1. LiMnS2 [I4_1/amd, tetragonal]: r2SCAN √⟨v_F²⟩ 7.18 10⁵ m/s, ωp↑² − ωp↓² (↑ majority spin, ↓ minority spin) 12.6 eV²
2. NaIrO3 [Pm-3m, cubic]: r2SCAN √⟨v_F²⟩ 4.76 10⁵ m/s
3. Ni2CuBe [Fm-3m]: r2SCAN √⟨v_F²⟩ 6.75 10⁵ m/s
4. HfNi2Si2 [I4/mmm]: r2SCAN √⟨v_F²⟩ 5.79 10⁵ m/s
5. YNiAsO [P4/nmm, tetragonal]: r2SCAN √⟨v_F²⟩ 5.21 10⁵ m/s, intermediate-to-minimum plasma frequency ratio 8.9
6. MgHfBi [I4/mmm, tetragonal]: r2SCAN √⟨v_F²⟩ 6.51 10⁵ m/s, intermediate-to-minimum plasma frequency ratio 8.2
7. CsRh2BiAs [P4/nmm, tetragonal]: r2SCAN √⟨v_F²⟩ 5.07 10⁵ m/s, intermediate-to-minimum plasma frequency ratio 4.2
8. Y3Os2Ge3 [Cmcm, orthorhombic]: r2SCAN √⟨v_F²⟩ 3.04 10⁵ m/s
9. Zr3Te [I-4, tetragonal]: r2SCAN √⟨v_F²⟩ 1.55 10⁵ m/s
10. Y5RuGa [C2, monoclinic]: r2SCAN √⟨v_F²⟩ 1.16 10⁵ m/s
11. Pd5B2 [C2/c, monoclinic]: r2SCAN √⟨v_F²⟩ 5.31 10⁵ m/s, intermediate-to-minimum plasma frequency ratio 1.2
12. Zr5CuSb3 [P6_3/mcm, hexagonal]: r2SCAN √⟨v_F²⟩ 3.77 10⁵ m/s
13. CaNi5 [P6/mmm, hexagonal]: r2SCAN √⟨v_F²⟩ 3.31 10⁵ m/s, ωp↑² − ωp↓² (↑ majority spin, ↓ minority spin) 3.9 eV²
14. Sr2YCu3O7 [Pmmm, orthorhombic]: r2SCAN √⟨v_F²⟩ 3.85 10⁵ m/s
15. Sc5Zr3In4N4 [P3m1, trigonal]: r2SCAN √⟨v_F²⟩ 5.14 10⁵ m/s, intermediate-to-minimum plasma frequency ratio 9.0
16. AcIrB [Cmce, orthorhombic]: r2SCAN √⟨v_F²⟩ 3.33 10⁵ m/s
17. TaIr [I41/amd]: r2SCAN √⟨v_F²⟩ 5.56 10⁵ m/s
18. Li5Al6H4 [R-3m, rhombohedral]: r2SCAN+rVV10 √⟨v_F²⟩ 9.80 10⁵ m/s, ρλ product 17.9 10⁻¹⁶ Ω m², ρ0λ along the optimal transport axis 12.0 10⁻¹⁶ Ω m², ωp (maximum over directions) 6.95 eV, plasma frequency anisotropy (ωp,max − ωp,min) 6.66 eV
19. Y3Pt4 [R-3, rhombohedral]: r2SCAN √⟨v_F²⟩ 4.27 10⁵ m/s
20. LaNb4O6 [P4/mmm, tetragonal]: r2SCAN √⟨v_F²⟩ 3.64 10⁵ m/s
21. CaScO2 [R-3m, rhombohedral]: r2SCAN √⟨v_F²⟩ 6.01 10⁵ m/s
22. Zr3Ga [Pm-3m]: r2SCAN √⟨v_F²⟩ 4.59 10⁵ m/s
23. Th3Tc2Ge3 [Cmcm, orthorhombic]: r2SCAN √⟨v_F²⟩ 1.74 10⁵ m/s
24. Y2RuSi2 [C2/m, monoclinic]: r2SCAN √⟨v_F²⟩ 2.57 10⁵ m/s, intermediate-to-minimum plasma frequency ratio 1.3